Simulation summary

| crystal | case | method | remark | net Ru deposition per ALD cycle at 100 °C [atoms/nm²] |
|---|---|---|---|---|
| thermal atomic layer deposition of ruthenium from (p-cymene)(1,3-cyclohexadiene)ruthenium and H$_2$ on the Ru(0001) surface | doses: 10 Pa for 2 s then 100 Pa for 10 s, with 5 s purges, chd: 1,3-cyclohexadiene, cymene: p-cymene | a mean-field microkinetic model on optB88-vdW//rev-vdW-DF2 (worse than guessing on published processes) | this model missed its lab check; the model has no sink for the precursor's carbon, so any that stays limits growth; no growth of Ru, with solid C favoured; that may be false, as this functional puts deposition too far uphill; not yet steady | 0.064 |